Computed values

Formula & Symmetry & System & Theory & Result \\
\hline
Cu4AlB & Aem2 & no spin & r2SCAN & crystallographic density D$_x$ 6.81 g/cm^3; E$_{coh}$ 4.11 eV/atom; D(E$_F$) 0.284 per eV per atom \\
BiGaO2(CO3) & P212121 & - & r²SCAN+rVV10 & formation energy per atom -1.6 eV/atom \\